First-principles data

Formula, Symmetry, Case, Functional, Magnetic moment [μB/atom]
TaVSe4, #65, -, WC, 0.29
Pt3CrSe8, #10, -, HSE06, 0.21
NiPtMnFe3(110) surface, #99, d_slab = 5.4 Å, r²SCAN, 2.35
ordered CoGe0.25Si0.75, #38, -, AM05, 0.16